{"formula": "tantalum(V) oxide", "sg": "Cmmm", "xc": "DFT-PBE", "first-shell Ta bond distance (max.) [Å]": 2.223}